Compound & Space group & System & Functional & Remark & Formation enthalpy [eV] \\
\hline
HfSeH2 & R3m & neutral H vacancy (site 2 of 2), 32-atom cell, from the pure elements & PET-OMat-S (machine-learned potential) & - & 0.35 \\
Ta3Mo5 & P4/mmm & neutral Ta-on-Mo antisite (next to 8 Mo), 32-atom cell, Ta-rich & r2SCAN meta-GGA & - & -0.48 \\
hexagonal NiCa6As2 & P-62m & neutral Ni_As center, relative to the pure elements, supercell of 27 atoms & optB88-vdW & doubtful: it includes the strain energy of another functional's geometry & 2.87 \\
tetragonal NiPt9Mg2 & P4/mmm & neutral Pt_Mg center, relative to the pure elements, supercell of 48 atoms & DFT (PBEsol) & - & 2.37 \\
tetragonal Hg6CdBeSe8 & P-42m & neutral V_Se center (next to 1 Be), relative to the pure elements, supercell of 32 atoms & r2SCAN meta-GGA & doubtful: it includes the strain energy of another functional's geometry & 1.37 \\
trigonal PtSnTi2S8 & P3m1 & neutral Sn_S center (site 5 of 8), relative to the pure elements, supercell of 36 atoms & MACE-MPA-0 (machine-learned potential) & doubtful: it includes the strain energy of another functional's geometry & 1.03 \\
rhombohedral Au3K3As2 & R-3m & neutral V_K center (18-fold site), relative to the pure elements, supercell of 32 atoms & r2SCAN+D3(BJ) & doubtful: it includes the strain energy of another functional's geometry & 2.34 \\
Sr2PtNi3Ge4 & P-4m2 & neutral Ge vacancy (site 2 of 3), 30-atom cell, from the pure elements & MACE-MPA-0 (machine-learned potential) & - & 1.59 \\
Hf2Zn3In & Fmmm & neutral Hf-on-In antisite, 36-atom cell, from the pure elements & HSE06 hybrid DFT & doubtful: it includes the strain energy of another functional's geometry & 1.63 \\
Na3As-type Na3P & - & neutral V_P center, 24-atom cell, P-rich growth conditions & PET-OMat-S (machine-learned potential) & - & 2.24 \\
monoclinic Cu2MgP2O8 & C2 & neutral V_O center (site 2 of 4), relative to the pure elements, supercell of 52 atoms & DFT (PBEsol) & doubtful & 3.25 \\
Ti8C4O3 & C2/m & neutral C vacancy (site 3 of 3), 30-atom cell, from the pure elements & DFT (PBEsol) & - & 1.35 \\
cubic AlCuGe & F-43m & neutral Cu_Ge center, relative to the pure elements, supercell of 24 atoms & rSCAN & doubtful: it includes the strain energy of another functional's geometry & 0.11 \\
BaAu2Ga2 & I4/mmm & neutral Ga-on-Au antisite, 25-atom cell, from the pure elements & r2SCAN+SOC & doubtful: it includes the strain energy of another functional's geometry & 0.15 \\
hexagonal MoSnTe4 & P-6m2 & neutral Sn_Te center (next to 3 Sn), relative to the pure elements, supercell of 24 atoms & r2SCAN meta-GGA & doubtful: it includes the strain energy of another functional's geometry & -0.19 \\
Heusler AlNi2Hf & Fm-3m & neutral Al_Ni center, relative to the pure elements, supercell of 32 atoms & DFT (PBEsol) & - & 1.01 \\
MgCdHgTe3 & P-4m2 & neutral Cd vacancy, 24-atom cell, from the pure elements & vdW-DF2 & doubtful: it includes the strain energy of another functional's geometry & 1.77 \\
monoclinic Ge2Sb4STe7 & Cm & neutral V_Te center (site 3 of 7), relative to the pure elements, supercell of 42 atoms & HSE06 hybrid DFT & doubtful: it includes the strain energy of another functional's geometry & 0.94 \\
orthorhombic TaKO3 & Cmmm & neutral V_O center (site 3 of 3), relative to the pure elements, supercell of 30 atoms & WC & doubtful: it includes the strain energy of another functional's geometry & 6.39 \\
tetragonal AlZnBa4 & P4/mmm & neutral Al_i center, relative to the pure elements, supercell of 24 atoms & MACE-MPA-0 (machine-learned potential) & - & 0.52 \\
hexagonal Ga3Sc10Sb3 & P-62m & neutral Sb_i center, relative to the pure elements, supercell of 32 atoms & PET-OMat-S (machine-learned potential) & - & -0.86 \\
monoclinic GaTi4Ge7 & C2 & neutral V_Ti center (next to 10 Ge), relative to the pure elements, supercell of 48 atoms & DFT (PBEsol) & - & 2.83 \\
cubic Al2YLa & Fm-3m & neutral V_Y center, relative to the pure elements, supercell of 32 atoms & r2SCAN meta-GGA & doubtful & 2.40 \\
Ba2ScP2 & C2/c & neutral P vacancy, 30-atom cell, from the pure elements & HSE06 hybrid DFT & doubtful: it includes the strain energy of another functional's geometry & 4.24 \\